Calculated properties

Q: What does LAK give for Zn4Pd4La3 [Immm] (r2SCAN-optimized geometry with lattice parameters a < b < c)?
A: The ballistic conductance per unit area across the (001) plane is 0.308 ×10¹⁵ S/m², the ballistic conductance per unit area across the (100) plane is 0.495 ×10¹⁵ S/m², the ballistic conductance per unit area across the (010) plane is 0.386 ×10¹⁵ S/m², the ballistic conductance per unit area across the (110) plane is 0.490 ×10¹⁵ S/m², the ballistic conductance per unit area across the (101) plane is 0.489 ×10¹⁵ S/m² and the ballistic conductance per unit area across the (011) plane is 0.371 ×10¹⁵ S/m².

Q: What does PBEsol give for Co2YSi2 [I4/mmm] (geometry optimized at the r²SCAN level)?
A: The ballistic conductance per unit area across the (001) plane is 0.610 ×10¹⁵ S/m², the ballistic conductance per unit area across the (100) plane is 0.486 ×10¹⁵ S/m², the ballistic conductance per unit area across the (110) plane is 0.483 ×10¹⁵ S/m², the ballistic conductance per unit area across the (101) plane is 0.515 ×10¹⁵ S/m² and the ballistic conductance per unit area across the (111) plane is 0.505 ×10¹⁵ S/m².

Task: estimate the HSE06 result for SnPtLu [P-62m] (geometry optimized at the r²SCAN level).
Answer: ballistic conductance per unit area across the (0001) plane 0.402 ×10¹⁵ S/m², ballistic conductance per unit area across the (10-10) plane 0.182 ×10¹⁵ S/m², ballistic conductance per unit area across the (11-20) plane 0.176 ×10¹⁵ S/m² and ballistic conductance per unit area across the (10-11) plane 0.375 ×10¹⁵ S/m²

Q: What does r2SCAN + spin-orbit coupling give for YAu [Cmcm] (r2SCAN structure, axes a < c < b)?
A: The ballistic conductance per unit area across the (111) plane is 0.459 ×10¹⁵ S/m².

Task: estimate the PBEsol result for Ni12YB6 [R-3m] (geometry optimized at the r²SCAN level).
Answer: ballistic conductance per unit area across the (0001) plane 0.587 ×10¹⁵ S/m², ballistic conductance per unit area across the (10-10) plane 0.527 ×10¹⁵ S/m², ballistic conductance per unit area across the (11-20) plane 0.518 ×10¹⁵ S/m² and ballistic conductance per unit area across the (10-11) plane 0.552 ×10¹⁵ S/m²

Q: What does LAK give for Al8Cu4Lu [I4/mmm] (geometry optimized at the r²SCAN level)?
A: The ballistic conductance per unit area across the (001) plane is 0.466 ×10¹⁵ S/m², the ballistic conductance per unit area across the (100) plane is 0.414 ×10¹⁵ S/m², the ballistic conductance per unit area across the (110) plane is 0.438 ×10¹⁵ S/m², the ballistic conductance per unit area across the (101) plane is 0.447 ×10¹⁵ S/m² and the ballistic conductance per unit area across the (111) plane is 0.439 ×10¹⁵ S/m².

Q: What does LAK give for Zn2V3N [P4132] (geometry optimized at the r²SCAN level)?
A: The ballistic conductance per unit area across the (001) plane is 0.164 ×10¹⁵ S/m², the ballistic conductance per unit area across the (110) plane is 0.159 ×10¹⁵ S/m² and the ballistic conductance per unit area across the (111) plane is 0.160 ×10¹⁵ S/m².

Task: estimate the PBEsol result for In7SrK2 [Cmcm] (r2SCAN-optimized geometry with lattice parameters a < b < c).
Answer: ballistic conductance per unit area across the (111) plane 0.214 ×10¹⁵ S/m²

Task: estimate the HSE06 result for Cd3In [Pm-3m] (r2SCAN structure) (remark: the lattice has imaginary phonons at 295 K in one or more functionals).
Answer: ballistic conductance per unit area across the (001) plane 0.895 ×10¹⁵ S/m², ballistic conductance per unit area across the (110) plane 0.892 ×10¹⁵ S/m² and ballistic conductance per unit area across the (111) plane 0.878 ×10¹⁵ S/m²

Q: What does PBEsol give for AlAuLu [P-62m] (geometry optimized at the r²SCAN level)?
A: The ballistic conductance per unit area across the (0001) plane is 0.553 ×10¹⁵ S/m², the ballistic conductance per unit area across the (10-10) plane is 0.359 ×10¹⁵ S/m², the ballistic conductance per unit area across the (11-20) plane is 0.365 ×10¹⁵ S/m² and the ballistic conductance per unit area across the (10-11) plane is 0.543 ×10¹⁵ S/m².

Q: What does PBEsol give for InNi2La2 [P4/mbm] (geometry optimized at the r²SCAN level)?
A: The ballistic conductance per unit area across the (001) plane is 0.495 ×10¹⁵ S/m², the ballistic conductance per unit area across the (100) plane is 0.417 ×10¹⁵ S/m², the ballistic conductance per unit area across the (110) plane is 0.425 ×10¹⁵ S/m², the ballistic conductance per unit area across the (101) plane is 0.499 ×10¹⁵ S/m² and the ballistic conductance per unit area across the (111) plane is 0.497 ×10¹⁵ S/m².

Q: What does r2SCAN give for CdCu2Zr [Fm-3m] (geometry optimized at the r²SCAN level)?
A: The ballistic conductance per unit area across the (001) plane is 0.450 ×10¹⁵ S/m², the ballistic conductance per unit area across the (110) plane is 0.473 ×10¹⁵ S/m² and the ballistic conductance per unit area across the (111) plane is 0.491 ×10¹⁵ S/m².

Task: estimate the r2SCAN result for YZnAl [P63/mmc] (r2SCAN structure).
Answer: ballistic conductance per unit area across the (0001) plane 0.379 ×10¹⁵ S/m², ballistic conductance per unit area across the (10-10) plane 0.482 ×10¹⁵ S/m², ballistic conductance per unit area across the (11-20) plane 0.501 ×10¹⁵ S/m² and ballistic conductance per unit area across the (10-11) plane 0.490 ×10¹⁵ S/m²

Task: estimate the r2SCAN + spin-orbit coupling result for ZrNiAl-type SnPdLa (geometry optimized at the r²SCAN level).
Answer: ballistic conductance per unit area across the (0001) plane 0.223 ×10¹⁵ S/m², ballistic conductance per unit area across the (10-10) plane 0.106 ×10¹⁵ S/m², ballistic conductance per unit area across the (11-20) plane 0.106 ×10¹⁵ S/m² and ballistic conductance per unit area across the (10-11) plane 0.210 ×10¹⁵ S/m²

Q: What does r2SCAN give for Ru8La3B6 [Fmmm] (r2SCAN-optimized geometry with lattice parameters a < b < c)?
A: The ballistic conductance per unit area across the (001) plane is 0.386 ×10¹⁵ S/m², the ballistic conductance per unit area across the (100) plane is 0.570 ×10¹⁵ S/m², the ballistic conductance per unit area across the (010) plane is 0.386 ×10¹⁵ S/m², the ballistic conductance per unit area across the (110) plane is 0.547 ×10¹⁵ S/m², the ballistic conductance per unit area across the (101) plane is 0.564 ×10¹⁵ S/m² and the ballistic conductance per unit area across the (011) plane is 0.417 ×10¹⁵ S/m².

Q: What does HSE06 give for InNa2 [C2221] (r²SCAN meta-GGA geometry, axes labelled b, c, a from longest to shortest) (remark: its Fermi surface is small, so slight doping could change this greatly)?
A: The ballistic conductance per unit area across the (001) plane is 0.0252 ×10¹⁵ S/m², the ballistic conductance per unit area across the (100) plane is 0.0240 ×10¹⁵ S/m², the ballistic conductance per unit area across the (010) plane is 0.0190 ×10¹⁵ S/m², the ballistic conductance per unit area across the (110) plane is 0.0225 ×10¹⁵ S/m², the ballistic conductance per unit area across the (101) plane is 0.0247 ×10¹⁵ S/m² and the ballistic conductance per unit area across the (011) plane is 0.0242 ×10¹⁵ S/m².

Q: What does r2SCAN + spin-orbit coupling give for Heusler SnNi2Li (remark: not checked against measurements; the lattice has imaginary phonons at 295 K in one or more functionals)?
A: The ballistic conductance per unit area across the (001) plane is 0.998 ×10¹⁵ S/m², the ballistic conductance per unit area across the (110) plane is 1.01 ×10¹⁵ S/m², the ballistic conductance per unit area across the (111) plane is 1.04 ×10¹⁵ S/m² and the orientation-averaged ballistic conductance per unit area is 1.02 ×10¹⁵ S/m².

Q: What does PBEsol give for cubic BiAuCa (geometry optimized at the r²SCAN level) (remark: without dispersion, so weakly bound layers or chains may lie too far apart)?
A: The ballistic conductance per unit area across the (001) plane is 0.118 ×10¹⁵ S/m², the ballistic conductance per unit area across the (110) plane is 0.114 ×10¹⁵ S/m² and the ballistic conductance per unit area across the (111) plane is 0.110 ×10¹⁵ S/m².

Q: What does HSE06 give for B19 CdAu (at the r2SCAN equilibrium geometry, lattice constants ordered b < a < c)?
A: The ballistic conductance per unit area across the (111) plane is 0.784 ×10¹⁵ S/m².

Q: What does LAK give for C15 Rh2Lu (geometry optimized at the r²SCAN level)?
A: The ballistic conductance per unit area across the (001) plane is 0.501 ×10¹⁵ S/m², the ballistic conductance per unit area across the (110) plane is 0.504 ×10¹⁵ S/m² and the ballistic conductance per unit area across the (111) plane is 0.489 ×10¹⁵ S/m².

Task: estimate the r2SCAN result for Cd4Pt2Ba [P42/mnm] (geometry optimized at the r²SCAN level).
Answer: ballistic conductance per unit area across the (001) plane 0.475 ×10¹⁵ S/m², ballistic conductance per unit area across the (100) plane 0.366 ×10¹⁵ S/m², ballistic conductance per unit area across the (110) plane 0.378 ×10¹⁵ S/m², ballistic conductance per unit area across the (101) plane 0.482 ×10¹⁵ S/m² and ballistic conductance per unit area across the (111) plane 0.474 ×10¹⁵ S/m²

Task: estimate the PBEsol result for CoW2B2 [Immm] (r2SCAN-optimized geometry with lattice parameters a < b < c).
Answer: ballistic conductance per unit area across the (111) plane 0.715 ×10¹⁵ S/m²

Q: What does r2SCAN + spin-orbit coupling give for Nb4V2Si5 [Ibam] (r2SCAN structure, axes c < a < b)?
A: The ballistic conductance per unit area across the (111) plane is 0.406 ×10¹⁵ S/m².

Q: What does PBEsol give for CaCu5-type Cu5Y (geometry optimized at the r²SCAN level)?
A: The ballistic conductance per unit area across the (0001) plane is 0.973 ×10¹⁵ S/m², the ballistic conductance per unit area across the (10-10) plane is 0.601 ×10¹⁵ S/m², the ballistic conductance per unit area across the (11-20) plane is 0.632 ×10¹⁵ S/m² and the ballistic conductance per unit area across the (10-11) plane is 0.885 ×10¹⁵ S/m².

Task: estimate the r2SCAN result for YAuAl [Pnma] (r2SCAN structure, axes b < a < c).
Answer: ballistic conductance per unit area across the (001) plane 0.327 ×10¹⁵ S/m², ballistic conductance per unit area across the (100) plane 0.321 ×10¹⁵ S/m², ballistic conductance per unit area across the (010) plane 0.555 ×10¹⁵ S/m², ballistic conductance per unit area across the (110) plane 0.496 ×10¹⁵ S/m², ballistic conductance per unit area across the (101) plane 0.329 ×10¹⁵ S/m² and ballistic conductance per unit area across the (011) plane 0.519 ×10¹⁵ S/m²

Q: What does r2SCAN + spin-orbit coupling give for IrScGe [Pnma] (at the r2SCAN equilibrium geometry, lattice constants ordered b < a < c)?
A: The ballistic conductance per unit area across the (001) plane is 0.153 ×10¹⁵ S/m², the ballistic conductance per unit area across the (100) plane is 0.111 ×10¹⁵ S/m², the ballistic conductance per unit area across the (010) plane is 0.140 ×10¹⁵ S/m², the ballistic conductance per unit area across the (110) plane is 0.136 ×10¹⁵ S/m², the ballistic conductance per unit area across the (101) plane is 0.139 ×10¹⁵ S/m² and the ballistic conductance per unit area across the (011) plane is 0.152 ×10¹⁵ S/m².

Q: What does r2SCAN + spin-orbit coupling give for NbPS [Immm] (r2SCAN structure, axes a < b < c)?
A: The ballistic conductance per unit area across the (111) plane is 0.374 ×10¹⁵ S/m².

Q: What does PBEsol give for Sn2PdCa [Cmcm] (r²SCAN meta-GGA geometry, axes labelled b, c, a from longest to shortest)?
A: The ballistic conductance per unit area across the (001) plane is 0.457 ×10¹⁵ S/m², the ballistic conductance per unit area across the (100) plane is 0.377 ×10¹⁵ S/m², the ballistic conductance per unit area across the (010) plane is 0.397 ×10¹⁵ S/m², the ballistic conductance per unit area across the (110) plane is 0.397 ×10¹⁵ S/m², the ballistic conductance per unit area across the (101) plane is 0.432 ×10¹⁵ S/m² and the ballistic conductance per unit area across the (011) plane is 0.480 ×10¹⁵ S/m².

Task: estimate the PBEsol result for In4IrBa [Pmma] (r²SCAN geometry, b < c < a setting).
Answer: ballistic conductance per unit area across the (001) plane 0.201 ×10¹⁵ S/m², ballistic conductance per unit area across the (100) plane 0.249 ×10¹⁵ S/m², ballistic conductance per unit area across the (010) plane 0.313 ×10¹⁵ S/m², ballistic conductance per unit area across the (110) plane 0.310 ×10¹⁵ S/m², ballistic conductance per unit area across the (101) plane 0.239 ×10¹⁵ S/m² and ballistic conductance per unit area across the (011) plane 0.300 ×10¹⁵ S/m²

Q: What does LAK give for InPd2Y [Fm-3m] (geometry optimized at the r²SCAN level) (remark: the lattice has imaginary phonons at 295 K in one or more functionals)?
A: The ballistic conductance per unit area across the (001) plane is 0.667 ×10¹⁵ S/m², the ballistic conductance per unit area across the (110) plane is 0.713 ×10¹⁵ S/m² and the ballistic conductance per unit area across the (111) plane is 0.754 ×10¹⁵ S/m².

Task: estimate the RPBE result for orthorhombic PtSi (remark: not checked against measurements; the lattice has imaginary phonons at 295 K in one or more functionals).
Answer: ballistic conductance per unit area across the (111) plane 0.444 ×10¹⁵ S/m² and orientation-averaged ballistic conductance per unit area 0.433 ×10¹⁵ S/m²

Task: estimate the r2SCAN + spin-orbit coupling result for In11Ni6La5 [Cmmm] (crystal structure from r2SCAN, cell edges c, a, b in order of increasing length).
Answer: ballistic conductance per unit area across the (111) plane 0.242 ×10¹⁵ S/m²